Calculated properties

1. β-Si₃N₄(0001) terminated with 6.0 NH₂ and 6.0 NH groups per nm², reaction N-H* + N-Ga(NH2)2* → (N)2Ga(NH2)* + NH3 (condensation; following N-H* + GaMe3 → N-GaMe2* + CH4 and then N-GaMe2* + NH3 → N-GaMe(NH2)* + CH4 and then N-GaMe(NH2)* + NH3 → N-Ga(NH2)2* + CH4; the grafted Ga is bonded to one N and one NH2 of the surface), computational cell spanning 1.50 nm^2: r2SCAN+rVV10 (remark: not checked against measurements; a higher saddle may lie on the way; the path ends above the lowest product, and the step's own rise may be far lower; the saddle covers only part of the step) overall barrier (largest rise from any state to a later one, desorption included) 1.02 eV
2. amorphous In-Zn oxide (In:Zn = 1:3), In atom (bonded to 6 O; 3.16 Å from the defect) at interstitial H (charge -1; as H on metal; nearest metals Zn at 1.6 Å, In at 1.9 Å, Zn at 2.7 Å, Zn at 3.0 Å and Zn at 3.1 Å): LAK on r2SCAN geometries (remark: such values missed their lab check, which had only other elements; a learned potential made the glass; usually not the lowest form at this charge; the sign means little, as η is near 1) quadrupole coupling C_Q of ¹¹⁵In -199 MHz
3. amorphous HfO₂ with 6.7 OH groups/nm², B atom (bonded to 3 H, and to O of the surface) of intact adsorbed BH3, adsorbate coverage of 0.84 per nm²: HSE06 ΔSCF on r2SCAN+rVV10 geometries (remark: not checked against measurements; one small patch, and a learned potential made the glass) core-level B 1s binding-energy shift (relative to B bonded to 3 H in gaseous BH3) -3.80 eV
4. sinoite (Si₂N₂O), Ti incorporated on the Si sublattice (Ti(Si)), spin state with total moment 1 μB for defect charge -1 and 2 μB for defect charge -2: DD-r2SCAN (remark: one charge is never the lowest (negative U)) mass-weighted displacement ΔQ between the charge states (-1/-2) 1.68 amu^½ Å, largest displacement of an atom between the charge states (-1/-2) 0.24 Å
5. amorphous ternary oxide containing gallium and zinc in a mole ratio of 1 to 2, O atom (bonded to 1 Ga and 2 Zn at 1.81 to 1.96 Å), pristine, quenched model 6: LAK on r2SCAN geometries (remark: such values missed their lab check; a learned potential made the glass) quadrupole coupling C_Q of ¹⁷O 3.42 MHz
6. the gas-phase oxidative addition IrCl(CO)3 + CH3CH2I → Ir(C2H5)ClI(CO)3: ωB97M-V//ωB97X-D3(BJ) (remark: this method missed its lab check on activation energies; backside and radical paths weren't searched) activation enthalpy at 298 K (from separated reactants, singlet path) 144.0 kJ/mol
7. α-Al₂O₃, Sc incorporated on the Al sublattice (Sc(Al)), charge -1, spin 1/2, about C1 symmetry, nucleus: O with 4 Al at 1.85 to 1.97 Å, 3.32 Å from the atom with the most spin, mean of 2 alike: DD-PBE0 on HSE06 geometries isotropic ¹⁷O hyperfine coupling a -13.8 MHz, axial ¹⁷O hyperfine coupling b (A∥ = a + 2b) -1.17 MHz, quadrupole coupling eQVzz/h of ¹⁷O 2.33 MHz, net spin on the atom (in its Voronoi cell) 0.020 electrons
8. gaseous OsO3(OH)(SH): ωB97X-D3(BJ) dipole moment 2.34 D
9. ZrO₂(1̄11) (monoclinic phase, bare surface), reaction Zr* + 4 CH3OH(g) → Zr vacancy holding 4 H + Zr(OCH3)4(g) at a top Zr atom (originally bonded to 6 O), in-plane supercell area: 1.33 nm2: RPBE//r2SCAN+rVV10 (remark: r2SCAN+rVV10 missed its lab check on which materials etch) overall reaction energy per atom removed -0.65 eV
10. interstitial O atom in the vicinity of the a-HfO₂/a-SiO₂ interface, amorphous HfO₂ layer, 3.4 Å away from interface 2, bonded to 2 oxygen when the charge is +2 and to 4 hafnium when it is -2: HSE06 (remark: one site in one model; a metastable level; this method missed its lab check; includes rebonding) vertical level above valence band of amorphous HfO2 (charge -1 to 0) -0.02 eV, relaxation energy after the vertical transition (charge -1 to 0) 2.70 eV, mass-weighted displacement ΔQ between the charge states (0/-1) 5.1 amu^½ Å
11. amorphous ternary oxide containing indium and zinc in a mole ratio of 2 to 1, O atom (bonded to 1 In and 3 Zn; 3.13 Å from the defect) at an O vacancy (charge 0; the missing O was bonded to 1 In and 3 Zn; nearest metals Zn at 1.9 Å, In at 2.2 Å, Zn at 2.3 Å, Zn at 2.3 Å and In at 3.3 Å): r2SCAN (remark: not checked against measurements; a learned potential made the glass; includes a lasting rearrangement of the glass; with the core hole its sign may differ) initial-state O 1s binding-energy shift (relative to its element's mean in the defect-free film) 0.11 eV, initial-state O 1s binding-energy shift (relative to the same atom without the defect) 0.06 eV
12. O diffusion along the coincidence-site-lattice interface between Ir(111) and Al-terminated α-Al₂O₃(0001), surface cell ratio 3:1, misorientation 30°, ε1 = -1.1% and ε2 = -1.1% in Al₂O₃: r2SCAN (remark: this method missed its lab check; an idealized interface; the cell's two interfaces act on each other across the thin layer) migration barrier of the interstitial O (along [-101]) 1.06 eV, migration barrier of the interstitial O (along [1-21]) 1.06 eV
13. Ti2CN (I41/amd), Mn on C's site, an ordered alloy: r2SCAN Bader charge of Mn -0.43 e, magnetic moment of Mn 1.00 μB, relaxation volume 9.9 Å³, shortest Mn-Ti distance 2.08 Å, shortest Mn-C distance 2.15 Å, shortest Mn-N distance 2.22 Å
14. amorphous ternary oxide containing gallium and zinc in a mole ratio of 5 to 1, O atom (bonded to 3 Ga; 2.66 Å from the defect) (the higher in shift of 2 such) at an O vacancy holding two H (charge 0; as two H on metals; the missing O was bonded to 3 Ga; nearest metals Ga at 1.7 Å, Ga at 1.9 Å, Ga at 2.3 Å, Ga at 3.3 Å and Ga at 3.4 Å): r2SCAN (remark: not checked against measurements; a learned potential made the glass; with the core hole its sign may differ) initial-state O 1s binding-energy shift (relative to its element's mean in the defect-free film) 0.31 eV, initial-state O 1s binding-energy shift (relative to the same atom without the defect) -0.21 eV
15. Y-doped orthorhombic Pbcn HfO₂ with 6.25% of cation sites doped and charge-compensating O vacancies on 1.56% of O sites, in-plane cell vectors of the polar phase's (111) plane scaled by +3% biaxial strain, own orientation of lowest energy, one special quasi-random Hf₃₀Y₂O₆₃ cell: HSE06 on r2SCAN+rVV10 geometries (remark: not checked against measurements) theoretical band gap (counting any defect levels) 5.14 eV
16. bimolecular gas-phase abstraction step CF₃ + Al(CH₃)₃ → CHF₃ + Al(CH₂)(CH₃)₂: transition-state theory with Eckart tunneling on PW6B95-D3(BJ)//ωB97X-D3(BJ) log10 of the rate constant in cm³ molecule⁻¹ s⁻¹ (100 °C, high-pressure limit) -17.5, log10 of the rate constant in cm³ molecule⁻¹ s⁻¹ (200 °C, high-pressure limit) -16.9, log10 of the rate constant in cm³ molecule⁻¹ s⁻¹ (300 °C, high-pressure limit) -16.5, log10 of the rate constant in cm³ molecule⁻¹ s⁻¹ (400 °C, high-pressure limit) -16.1